DFT-PBEsol predicts that a (11-20)-oriented surface of Ru5Co2 (space group R-3m, rhombohedral) (film thickness 6.6 Å) has a surface formation energy of 3.01 J/m2.
PET-OMAD-S (machine-learned potential) gives the (001) surface of B-Ta2O5 (space group C2/c) (8.0 Å film) a surface formation energy of 1.63 J/m2.
TM gives a (0001)-oriented surface of MgMn2F6 (space group R-3, rhombohedral) (film thickness 20.3 Å) (remark: doubtful: it includes the strain energy of another functional's geometry) a surface formation energy of 0.39 J/m2.
DFT-PBEsol gives a (100)-oriented surface of Sr4Au2N (space group I4/mmm, tetragonal) (film thickness 5.1 Å) a surface formation energy of 0.49 J/m2.
N12 predicts that a (100)-oriented surface of SrPtCuAs2 (space group P4/nmm, tetragonal) (film thickness 6.5 Å) (remark: doubtful: it includes the strain energy of another functional's geometry) has a surface formation energy of 0.82 J/m2.
HSE12s predicts that the (010) surface of ZrTi2Nb6 (space group C2/m) (9.2 Å film) (remark: doubtful: it includes the strain energy of another functional's geometry) has a surface formation energy of 2.05 J/m2.
DFT-PBEsol gives a (11-20)-oriented surface of Ir3RhCo4 (space group R3m, rhombohedral) (film thickness 5.3 Å) a surface formation energy of 2.92 J/m2.
vdW-DF-C09 predicts that a (110)-oriented surface of In3NP2 (space group Cmc2_1, orthorhombic) (film thickness 11.5 Å) (remark: doubtful: it includes the strain energy of another functional's geometry) has a surface formation energy of 0.75 J/m2.
r²SCAN+SOC gives a (100)-oriented surface of Pt2GeBi (space group Pbcm, orthorhombic) (film thickness 7.8 Å) a surface formation energy of 0.34 J/m2.
DFT-PBEsol gives a (100)-oriented surface of TaNb6Mo2 (space group C2/m, monoclinic) (film thickness 9.7 Å) a surface formation energy of 3.10 J/m2.
r²SCAN+SOC predicts that a (11-20)-oriented surface of HfTi2C2 (space group R-3m, rhombohedral) (film thickness 6.3 Å) (remark: doubtful: it includes the strain energy of another functional's geometry) has a surface formation energy of 2.96 J/m2.
PET-OMat-S (machine-learned potential) predicts that a (110)-oriented surface of Sc4TiIn5 (space group P4/mmm, tetragonal) (film thickness 8.8 Å) has a surface formation energy of 0.94 J/m2.
DFT (r2SCAN) predicts that a (10-10)-oriented surface of Y4PdAg2Ga (space group R-3m, rhombohedral) (film thickness 5.8 Å) has a surface formation energy of 1.18 J/m2.
DFT-PBEsol predicts that a (10-10)-oriented surface of MgLaIr2Ge2 (space group P-3m1, trigonal) (film thickness 15.0 Å) has a surface formation energy of 1.60 J/m2.
DFT (r2SCAN) predicts that the (110) surface of Ba4SrAu (space group P21/m) (10.6 Å film) has a surface formation energy of 0.32 J/m2.
MACE-MPA-0 (machine-learned potential) gives a (100)-oriented surface of UGeTe (space group I4/mmm, tetragonal) (film thickness 6.1 Å) a surface formation energy of 0.99 J/m2.
PBEsol+U+SOC gives a (100)-oriented surface of Li3UO4 (space group I4/mmm, tetragonal) (film thickness 6.7 Å) (remark: doubtful: it includes the strain energy of another functional's geometry) a surface formation energy of 0.77 J/m2.
DFT-PBEsol predicts that a (100)-oriented surface of TiV2WN2 (space group Imm2, orthorhombic) (film thickness 5.9 Å) has a surface formation energy of 2.34 J/m2.
DFT (r2SCAN) gives the (110) surface of Nb4Ir5Zn (space group P4/mmm) (8.1 Å film) a surface formation energy of 2.72 J/m2.
DFT-PBEsol predicts that a (100)-oriented surface of SrPtZn (space group P4/nmm, tetragonal) (film thickness 8.7 Å) has a surface formation energy of 0.93 J/m2.
r²SCAN+SOC predicts that a (110)-oriented surface of CaMgLa2 (space group P4mm, tetragonal) (film thickness 7.8 Å) (remark: doubtful: it includes the strain energy of another functional's geometry) has a surface formation energy of 0.67 J/m2.
r²SCAN+SOC gives the (101) surface of CaLa2Pd2 (space group P4/mbm) (12.7 Å film) (remark: doubtful: it includes the strain energy of another functional's geometry) a surface formation energy of 0.98 J/m2.
hybrid DFT (HSE06) predicts that a (10-10)-oriented surface of Mg3Ru2PtSn3 (space group P-62m, hexagonal) (film thickness 12.9 Å) (remark: doubtful: it includes the strain energy of another functional's geometry) has a surface formation energy of 1.15 J/m2.
HISS gives a (001)-oriented surface of Pd4Ag (space group Immm, orthorhombic) (film thickness 13.8 Å) (remark: doubtful: it includes the strain energy of another functional's geometry) a surface formation energy of 1.62 J/m2.
DFT (r2SCAN) predicts that the (100) surface of TiPt2Cu (space group I4/mmm) (5.8 Å film) has a surface formation energy of 2.51 J/m2.
MACE-MPA-0 (machine-learned potential) gives a (110)-oriented surface of Ti4Ta4W3 (space group C2/m, monoclinic) (film thickness 8.9 Å) a surface formation energy of 2.40 J/m2.
SevenNet-0+D3(BJ) (machine-learned potential) predicts that the (11-20) surface of LiBa2AgP2 (space group P-6m2) (11.1 Å film) has a surface formation energy of 0.86 J/m2.
DFT (LDA) gives a (100)-oriented surface of 3C-SrIrO3 (film thickness 11.2 Å) (remark: doubtful: it includes the strain energy of another functional's geometry) a surface formation energy of 1.67 J/m2.
PET-OMAD-S+D3(BJ) (machine-learned potential) gives a (100)-oriented surface of AlB2P2As (space group I-4m2, tetragonal) (film thickness 6.9 Å) a surface formation energy of 1.61 J/m2.
BEEF-vdW gives a (010)-oriented surface of PdIn2 (space group Fddd, orthorhombic) (film thickness 7.4 Å) (remark: doubtful: it includes the strain energy of another functional's geometry) a surface formation energy of 0.69 J/m2.
DFT (LDA) gives a (11-20)-oriented surface of AlGeO3 (space group P-31m, trigonal) (film thickness 4.8 Å) a surface formation energy of 1.74 J/m2.
HSEsol+SOC gives the (110) surface of BaCu4P2 (space group C2/m) (3.8 Å film) (remark: doubtful: it includes the strain energy of another functional's geometry) a surface formation energy of 0.90 J/m2.